DFT results

A two-dimensional (2D) nanosheet of S1 Sb4 Te5 (C2/m) (1 ML) was studied in HSE06+D3, where its calculated minimum direct energy gap equals 1.148 eV.